{"compound": "UTiF6", "space_group": "Immm", "method": "r2SCAN+U", "mean electron effective mass [m_e]": 3.30}